Calculated properties

Q: What does r2SCAN+SOC give for a tetragonal ordered Cs0.2Rb0.8Br(110) slab in #139 (10.4 Å thick film) (remark: doubtful: it includes the strain energy of another functional's geometry)?
A: The E_surf is 0.11 J/m2.

Q: What does GGA-PBEsol give for P_Sb in tetragonal SrYSb in #139 (doped with 10% phosphorus)?
A: The density of electronic states g(E) within roughly 0.4 eV on either side of the Fermi level is 1.030 states/eV per atom.

Q: What does HSE give for Pb3SnSe4 in Cmmm?
A: The calculated energy gap between occupied and unoccupied states is 0.111 eV.

Task: estimate the LDA result for a rhombohedral UPt(11-20) slab in #166 (4.3 Å thick film).
Answer: magnetization M 0.94 μB/atom

Task: estimate the r²SCAN result for neutral Cu_Co (next to 10 Co and 2 Cu) in tetragonal Co8Cu in #139 (27-atom host supercell, Cu-rich regime).
Answer: formation enthalpy 0.39 eV

Task: estimate the r²SCAN result for an orthorhombic WSnS3Te(010) slab in #44 (8.7 Å thick film).
Answer: electron affinity 4.57 eV

Task: estimate the HSE result for the (110) surface of Co5Si in P4/mmm (7.3 Å film) (remark: doubtful: it includes the strain energy of another functional's geometry).
Answer: E_surf 1.52 J/m2

Q: What does LDA give for a (110)-cut slab of HfPdCu (about 7 Å thick, with cobalt in place of the outermost copper)?
A: The vacuum work function is 4.56 eV.

Task: estimate the MACE-MPA-0 (machine-learned potential) result for neutral Fe_Cu in triclinic CuFeCl3Br in #1 (24-atom supercell, elemental reference states).
Answer: formation enthalpy 0.16 eV

Task: estimate the LDA result for B_N in hexagonal Zr3InN2 in #194 (1 out of 12).
Answer: density of electronic states g(E) within roughly 0.4 eV on either side of the Fermi level 0.462 states/eV per atom

Q: What does SevenNet-l3i5 (machine-learned potential) give for tetragonal BaIrRhB2 in #119 (remark: without LO-TO splitting)?
A: The highest-frequency Γ mode without LO–TO splitting is 560 cm-1.

Task: estimate the LDA result for the (100) surface of Pb2SnSSe2 in Imm2 (8.5 Å film).
Answer: calculated electronic band gap 0.84 eV

Task: estimate the HSE result for Ga_Hg (site 3 of 3) in trigonal Cd3Hg3S5Te in #156 (1 out of 9).
Answer: calculated energy gap between occupied and unoccupied states 0.000 eV

Task: estimate the GGA-PBEsol result for tetragonal BaGeAs2 in #122.
Answer: formation energy -0.58 eV/atom

Q: What does GGA-PBEsol give for orthorhombic ordered CoZnSn0.5Ge0.5 in #38?
A: The average volume per atom is 15.4 Å3/atom.

Q: What does r²SCAN give for F_O in rhombohedral Ba2LaTaO6 in #148 (1 out of 18)?
A: The length of lattice vector a is 6.132 Å, the c is 14.96 Å, the avg. dopant–NN distance is 2.275 Å and the per-atom volume change ΔV/V0 is 0.804 %.